Simulation summary

- H-covered InP(001), 2×2 reconstructed, neutral Se atom on P's site, one H on each dimer, 1.39 nm² cell: RPBE//r²SCAN+rVV10 (remark: r2SCAN+rVV10 missed its lab check; the dopant has lost some of that site's bonds) segregation energy from the ninth atomic layer to the top atomic layer (a threefold site next to one anion) (negative if favourable) -0.27 eV